* (2×2)-O_fcc/Ir(111) at θ_O = 0.25, surface Ir atom (bonded to 9 Ir, and to Se of the adsorbate; 1.2 Å below the adsorbate-free surface's top heavy atom) beside intact adsorbed H2Se, areal coverage of 0.98 per square nanometer: r²SCAN ΔSCF on r²SCAN+rVV10 geometries (remark: its lab check passed, but had no case like this) binding energy E$_b$ of the iridium 4f7/2 level with respect to the Fermi energy after calibration to one experimental line 60.47 eV, ΔE$_B$(Ir 4f7/2) relative to the substrate line -0.33 eV, initial-state term of ΔE$_B$(Ir 4f7/2) relative to the substrate line -0.48 eV, final-state contribution to the Ir 4f7/2 core-level shift relative to the substrate peak 0.15 eV